DFT results

| formula | symmetry | system | method | remark | result |
|---|---|---|---|---|---|
| TaIrRhCo | P-1, triclinic | - | SevenNet-l3i5 (machine-learned potential) | - | mean atomic volume 14.2 A^3/atom |
| SrAu3 | R-3m | (11-20) surface, 7.0 Å film | DFT (PBEsol) | - | work function φ 4.13 eV |
| CdZn7S6Te2 | P3m1 | - | r2SCAN meta-GGA | - | unit-cell parameter a 3.981 Å; unit-cell parameter c 26.13 Å |
| MoBiF6 | R-3, rhombohedral | neutral Bi monovacancy (V(Bi)), 32 atoms/cell | r2SCAN meta-GGA | - | calculated largest energy gap near the Fermi level 0.822 eV; calculated occupied-unoccupied gap 0.659 eV |
| zinc(II) oxide | - | Co-for-Zn substitution (Co(Zn)), 1/24 substitution | HSE06 hybrid DFT | doubtful: it includes the strain energy of another functional's geometry | substitution energy 0.00 eV |
| Sc2MnGe2(100) surface | P4/mbm, tetragonal | film thickness 9.8 Å | HISS | not the ground state | calculated energy band gap 0.00 eV |
| V8Ru | I4/mmm | (101) surface, 11.2 Å film | r2SCAN meta-GGA | - | surface energy per unit area 2.98 J m-2 |
| LaCoIrGe2 | I-4m2 | - | GAM | - | N(E) within ~0.2 eV of E_F 0.556 states/eV per atom |
| Hf3ZrBi2P2 | P3m1, trigonal | Sc-for-Zr substitution (Sc(Zr)), 1/4 substitution | r²SCAN+SOC | doubtful: it includes the strain energy of another functional's geometry | substitution energy -0.18 eV |
| Sc2Au4ZnGa | R-3m, rhombohedral | - | r2SCAN meta-GGA | - | calculated energy band gap 0.00 eV |
| PtSbSe(110) surface | Pmn2_1, orthorhombic | film thickness 9.6 Å | DFT (PBEsol) | - | surface energy per unit area 0.52 J m-2 |
| CoAlCl6 | - | neutral Al monovacancy (V(Al)) in a sheet, 32 atoms/cell | r²SCAN+rVV10 | doubtful: the run may have ended in a false, metastable or unconverged electronic or spin state | net magnetic moment of the simulation cell (spin only) 7 Bohr magnetons; highest spin moment of any atom 2.894 Bohr magnetons |